Calculations on LaNi₂SnP (100) in P4/nmm (film 8.5 angstroms in thickness) with HSEsol yield a work function of 3.98 eV.
Calculations on a neutral yttrium-on-indium antisite defect (site 1 of 2) in YSc₃In₂N₆ in P3m1 (vs. pure elements, 48 atoms/cell) with hybrid DFT (HSE06) (remark: doubtful: it includes the strain energy of another functional's geometry) yield a defect formation energy of -4.17 eV.
Calculations on ScAg₄ (110) in I4/m (film 13.8 angstroms in thickness) with DFT-PBEsol yield a surface energy of 1.48 J/m2.
With hybrid DFT (HSE06), we obtain for LiMgH₃ in R3̄ an energy of formation of -0.30 eV/atom.
With optB88-vdW, we obtain for Hf₆PtSn in Pm3̄ a density of states within about 0.4 eV of the Fermi level of 0.957 states/eV per atom.
With DFT-PBEsol, we obtain for a neutral Ca interstitial in Ca2Pt3AlGe4 in P-4m2 (30-atom cell) a density of states within about 0.4 eV of the Fermi level of 0.360 states/eV per atom.
Calculations on NaAgTeI₆ in R3 with TASK (remark: doubtful) yield a hole mass (harmonic mean over directions) of 2.794 m_e.
Calculations on a (11-20) film of CdInSbSe (approximately 9 Å thick, indexed in the ordered unit cell, with As on the outermost Sb sites) with mTASK yield an electron affinity of 3.29 eV.